DFT results

We ran LDA on Ta4Ge3P (space group C2) (remark: doubtful: it includes the strain energy of another functional's geometry) and found that its energy of mixing from TaGe and TaP in the I41md structure is 3.029 meV/atom.
When Ta2GeP (space group Pc) is calculated with r2SCAN (remark: doubtful: the cell and its end members may not have kept one structure), the energy of mixing from TaGe and TaP in the I41md structure is 17.35 meV/atom.